{"compound": "V4AuAlB2", "space_group": "P-6m2, hexagonal", "system": "in the V4AuAlC2 lattice", "method": "TPSS", "density of electronic states g(E) within roughly 0.2 eV on either side of the Fermi level [states/eV per atom]": 0.440}